Calculated properties

Calculations on TiNiSi2(1 0 0) surface [Pmn2_1, No. 31] (film 5.7 angstroms in thickness) with r2SCAN+rVV10 yield a near-Fermi-level density of states (DOS, window half-width ≈ 0.2 eV) of 0.682 states/eV per atom.
With DFT-PBEsol, we obtain for CoCuSbAs(11-20) surface [P3m1, No. 156] (film 7.6 angstroms in thickness) a near-Fermi-level density of states (DOS, window half-width ≈ 0.2 eV) of 0.535 states/eV per atom.
Calculations on a two-dimensional (2D) nanosheet of 3R-NbS2 (1 monolayer) with DFT (LDA) yield a near-Fermi-level density of states (DOS, window half-width ≈ 0.2 eV) of 0.909 states/eV per atom.
Calculations on BaSi2(11-20) surface [P6/mmm, No. 191] (film 10.2 angstroms in thickness) with DFT-PBEsol yield a near-Fermi-level density of states (DOS, window half-width ≈ 0.2 eV) of 0.331 states/eV per atom.
Calculations on orthorhombic NiGe(1 0 0) surface (film 10.6 angstroms in thickness) with DFT-PBEsol yield a near-Fermi-level density of states (DOS, window half-width ≈ 0.2 eV) of 0.442 states/eV per atom.
With DFT-PBEsol, we obtain for HfTiNbN3(1 1 0) surface [I4mm, No. 107] (film 4.4 angstroms in thickness) a near-Fermi-level density of states (DOS, window half-width ≈ 0.2 eV) of 0.506 states/eV per atom.
Calculations on Mg5Au(10-10) surface [R32, No. 155] (film 6.2 angstroms in thickness) with DFT (r2SCAN) (remark: doubtful) yield a near-Fermi-level density of states (DOS, window half-width ≈ 0.2 eV) of 0.369 states/eV per atom.
With DFT-PBEsol, we obtain for Sc3Al(1 1 1) surface [Pm-3m, No. 221] (film 5.1 angstroms in thickness) a near-Fermi-level density of states (DOS, window half-width ≈ 0.2 eV) of 1.645 states/eV per atom.
Calculations on ordered Hg0.5Cd0.5(11-20) surface [R-3m, No. 166] (film 14.2 angstroms in thickness) with DFT-PBEsol yield a near-Fermi-level density of states (DOS, window half-width ≈ 0.2 eV) of 0.385 states/eV per atom.
With DFT-PBE, we obtain for RhPt(1 1 0) surface [P4/mmm, No. 123] (film 7.7 angstroms in thickness) a near-Fermi-level density of states (DOS, window half-width ≈ 0.2 eV) of 1.596 states/eV per atom.
With PBE+D3, we obtain for ε-Ag3Sn(1 0 0) surface (film 7.3 angstroms in thickness) a near-Fermi-level density of states (DOS, window half-width ≈ 0.2 eV) of 0.319 states/eV per atom.
Calculations on the (11-20) surface of hcp Pt [P63/mmc] (9.7 Å film) with WC (remark: doubtful) yield a near-Fermi-level density of states (DOS, window half-width ≈ 0.2 eV) of 1.640 states/eV per atom.